Computed values

Sr2LaTa3O11 in Immm
functional: PET-MAD corrected by r²SCAN
mean linear thermal expansion from 300 K to 1200 K in dynamics under a potential corrected by DFT: 10.5 10⁻⁶/K
size of the mean linear thermal expansion from 300 to 1200 K: 10.5 10⁻⁶/K

triclinic W2CuTmO8 in P-1, temperature: 1200
functional: PET-OMat corrected by r²SCAN, by classical dynamics
mean linear thermal expansion from 300 K to 1200 K in dynamics under a potential corrected by DFT: 7.0 10⁻⁶/K

monoclinic BeZnSi2O6 in C2, temperature: 1200
functional: PET-MAD corrected by r²SCAN
mean linear thermal expansion from 300 K to 1200 K in dynamics under a potential corrected by DFT: 1.5 10⁻⁶/K
largest less least expansion among the cell's axes, from 300 K to 1200 K, in dynamics under a potential corrected by DFT: 7.8 10⁻⁶/K
size of the mean linear thermal expansion from 300 to 1200 K: 1.5 10⁻⁶/K

zircon-type VLaO4, temperature: 1200
functional: PET-MAD corrected by r²SCAN
mean linear thermal expansion from 300 K to 1200 K in dynamics under a potential corrected by DFT: 5.8 10⁻⁶/K
largest less least expansion among the cell's axes, from 300 K to 1200 K, in dynamics under a potential corrected by DFT: 7.2 10⁻⁶/K
size of the mean linear thermal expansion from 300 to 1200 K: 5.8 10⁻⁶/K

high-temperature hexagonal Al2BaO4, temperature: 1200
functional: PET-MAD corrected by r²SCAN
mean linear thermal expansion from 300 K to 1200 K in dynamics under a potential corrected by DFT: 9.4 10⁻⁶/K
largest less least expansion among the cell's axes, from 300 K to 1200 K, in dynamics under a potential corrected by DFT: 5.6 10⁻⁶/K
size of the mean linear thermal expansion from 300 to 1200 K: 9.4 10⁻⁶/K

TaBO4 in I41/amd, temperature: 1200
functional: PET-MAD corrected by r²SCAN, by classical dynamics
mean linear thermal expansion from 300 K to 1200 K in dynamics under a potential corrected by DFT: 6.3 10⁻⁶/K

monoclinic Nd2Si2O7 in C2/m, temperature: 1200
functional: PET-OMat corrected by r²SCAN
mean linear thermal expansion from 300 K to 1200 K in dynamics under a potential corrected by DFT: 0.5 10⁻⁶/K
size of the mean linear thermal expansion from 300 to 1200 K: 0.5 10⁻⁶/K

orthorhombic UO3 in Pnma, temperature: 1200
functional: PET-OMat corrected by r²SCAN
mean linear thermal expansion from 300 K to 1200 K in dynamics under a potential corrected by DFT: -3.3 10⁻⁶/K
size of the mean linear thermal expansion from 300 to 1200 K: 3.3 10⁻⁶/K